Calculated properties

* Na2CdPb (Cmcm, orthorhombic): r2SCAN theoretical E_gap 0.00 eV
* lead(IV) chloride (P-6m2, hexagonal): PBE ΔH_f -0.67 eV/atom
* Mg3Pd (P6_3/mmc, hexagonal): r2SCAN density ρ 3.84 g/cm3, ΔE vs. competing phases 23 meV atom⁻¹, E_coh 2.70 eV/atom, electronic DOS g(E_F) 0.46 per eV per atom
* magnesium peroxide (Pa-3, cubic): HSE06 ΔH_f -1.73 eV/atom [observed: formation enthalpy = -148.9 kcal/mol (298 K)]
* In3Sb2As (I-4m2, tetragonal): r2SCAN+rVV10 net magnetization 0.00 μB/atom
* U3P2Se (C2/m, monoclinic): r2SCAN theoretical E_gap 0.00 eV
* Cr2Fe3Ge2 (R3m): PBE largest atom-resolved magnetic moment 1.52 μ_B, saturation magnetic polarisation J_s 0.27 T, magnitude of the spin polarization at the Fermi level 100 %
* CeOs2Ir2B4 (P4_2, tetragonal): PBE density ρ 13.55 g/cm3, ΔE vs. competing phases 9 meV atom⁻¹, E_coh 7.25 eV/atom, electronic DOS g(E_F) 0.69 per eV per atom
* Li2MnCrO4 (C2/c): HSE06 net magnetization 0.00 μB/atom
* LuScCl3 (C2/m): HSEsol ΔE vs. competing phases 22 meV atom⁻¹
* ε-FeO(OH) (Pmn21), element: Fe: PBEsol+U+V (U and V by linear response) maximum local magnetic moment (PBEsol+U+V) 3.87 μ_B
* Hg2TeSe (P3_221, trigonal): r2SCAN+rVV10 ΔH_f -0.19 eV/atom